First-principles data

We ran rev-vdW-DF2 on ZrI4 adsorbed on Si-terminated ZrSi2(021) (axes c < a < b) (remark: this method missed its lab check; some starts fell apart, so it may be short-lived) and found that its adsorbate binding energy (negative = attractive) is -2.29 eV and its ΔEf (vs. Zr(s), HI(g), H2(g)) is -7.37 eV.

We ran r2SCAN+rVV10//rev-vdW-DF2 on surface-bound SiF4 on silicon-terminated CoSi2(111) (remark: the same calculation in rev-vdW-DF2 missed its lab check) and found that its adsorbate binding energy (negative = attractive) is -0.25 eV and its energy of formation from HF(g), SiH4(g) and H2(g) is -5.78 eV.